[rev-vdW-DF2] CH2C(ads) → CHC(ads) + H(ads) on RhAl(110) with mixed Al/Rh termination (remark: not checked against measurements): reaction energy with each species adsorbed separately = -0.06 eV
[rev-vdW-DF2] C2H6 adsorbed on Al/Ir-terminated IrAl(110): d_max(C-H) within the adsorbate = 1.11 Å, C–C bond length in the adsorbate = 1.52 Å